DFT results

InGaZnO4 in P2/m, Al on Ga's site next to a vacancy of Zn, Ga and Zn ordered in rows, charge -2, C1 symmetry by RPBE at r2SCAN's lattice => average distance between the defect Al atom and 3 neighboring O atoms 1.808 angstrom
α-quartz O2Si in P3_221, No. 154, S–Al complex (S_O–Al_Si), q = 0, point group C1 by r2SCAN => average distance between the defect Al atom and 3 neighboring O atoms 1.705 angstrom, total spin magnetic moment 1 μB